DFT results

formula	theory	remark	activation energy including any defect formation (along [1-10]) [eV]	activation energy including any defect formation (along [33-2]) [eV]	activation energy in the easiest direction minus the bulk's [eV]	activation energy in the easiest direction minus the bulk's, plus the segregation energy [eV]
Ag diffusion along the Σ11 [1-10] symmetric tilt boundary with a (113) boundary plane in fcc Cu	PBEsol	the same calculation in r2SCAN missed its lab check	1.43	1.86	-0.48	-0.73